Within HISS + one-dimensional multiphonon theory with HSE06 coupling, the Si–O complex (Si_C–Oᵢ) in 4H-SiC [P6₃mc] (h configuration on the C sublattice, M(q = +2) = 0 μ_B, M(q = +1) = 1 μ_B, with the q = +1 state metastable) (remark: one charge is never the lowest (negative U); the carrier changes its orbital on the way; depends on where the coupling is taken; such values missed their lab check badly, and real capture can be far faster) is found to have a direct NMP hole capture cross section, 300 K, charge state +1 of 4.2e-18 cm².
Within harmonic transition-state theory on optB88-vdW//rev-vdW-DF2, the reaction Ti(HN(CH3)2)(N(CH3)2)2CpN* → Ti(N(CH3)2)2CpN* + HN(CH3)2* on N/Ti-terminated TiN(100) (remark: the same calculation in rev-vdW-DF2 missed its lab check on barriers; only an estimate, as no saddle converged) is found to have a decadic logarithm of the forward rate coefficient in s⁻¹ at 200 °C of 9.4, a decadic logarithm of the forward rate coefficient in s⁻¹ at 300 °C of 9.9, a decadic logarithm of the forward rate coefficient in s⁻¹ at 400 °C of 10.3 and a log10(k_rev/s⁻¹) at 300 °C, per site at unit coverages of 0.7.
the reaction 2 WOCl4(g) + 3 HCHO(g) → W(s) + WO2Cl2(g) + 3 CO(g) + 6 HCl(g) was studied in optB88-vdW//rev-vdW-DF2 (remark: this method missed its lab check, putting depositions too far uphill), where its reaction energy without zero-point or thermal corrections equals 3.38 eV, its ΔrG at 200 °C, pi = 1 bar for every gas equals -0.43 eV, its ΔrG at 300 °C, pi = 1 bar for every gas equals -1.12 eV and its ΔrG at 400 °C, pi = 1 bar for every gas equals -1.80 eV.
Within r2SCAN meta-GGA, an isolated [110] nanowire with a diameter of 0.79 nm, made of OsSi [Pm3̄m] (wire stoichiometry Os₈Si₈, 16 atoms in the 1D unit cell) (remark: not checked against measurements; magnetic here, unlike the bulk, perhaps spuriously) is found to have an energy per atom relative to the bulk crystal at 0 K of 1.080 eV per atom and an excess energy per unit nominal surface area at 0 K of 2.69 J m-2.